Simulation summary

We ran r²SCAN on La6RuPt2 (space group P21/c) and found that its mean Bader basin volume (La) is 30.0 Å³, its mean Bader basin volume (Ru) is 29.1 Å³ and its mean Bader basin volume (Pt) is 36.2 Å³.
We ran r²SCAN on tetragonal LiCr2PaO8 (space group I-4m2) and found that its mean Bader basin volume (Li) is 3.7 Å³, its mean Bader basin volume (Cr) is 7.5 Å³, its mean Bader basin volume (Pa) is 15.0 Å³ and its mean Bader basin volume (O) is 14.9 Å³.
When tetragonal La2Rh3GaSi4 (space group P-4m2) is calculated with r²SCAN, the mean Bader basin volume (La) is 20.2 Å³, the mean Bader basin volume (Rh) is 20.6 Å³, the mean Bader basin volume (Ga) is 15.8 Å³ and the mean Bader basin volume (Si) is 15.2 Å³.
When trigonal BaCa(SO4)2 (space group P-3m1) is calculated with r²SCAN, the mean Bader basin volume (Ba) is 24.3 Å³, the mean Bader basin volume (Ca) is 12.3 Å³, the mean Bader basin volume (S) is 3.5 Å³ and the mean Bader basin volume (O) is 17.1 Å³.
When orthorhombic BiCr2SbO8 (space group Cmmm) is calculated with r2SCAN+U, the mean Bader basin volume (Bi) is 12.4 Å³, the mean Bader basin volume (Cr) is 7.9 Å³, the mean Bader basin volume (Sb) is 8.9 Å³ and the mean Bader basin volume (O) is 12.3 Å³.
We ran r²SCAN on monoclinic Cu3Au2Be2 (space group C2/m) and found that its mean Bader basin volume (Cu) is 12.4 Å³, its mean Bader basin volume (Au) is 21.6 Å³ and its mean Bader basin volume (Be) is 2.5 Å³.
We ran r²SCAN on orthorhombic Sc2ZrCo4Ge4 (space group Immm) and found that its mean Bader basin volume (Sc) is 10.6 Å³, its mean Bader basin volume (Zr) is 14.8 Å³, its mean Bader basin volume (Co) is 13.6 Å³ and its mean Bader basin volume (Ge) is 18.9 Å³.
When orthorhombic Ti12Al3Sn (space group Pmmm) is calculated with r²SCAN, the mean Bader basin volume (Ti) is 14.9 Å³, the mean Bader basin volume (Al) is 23.6 Å³ and the mean Bader basin volume (Sn) is 28.6 Å³.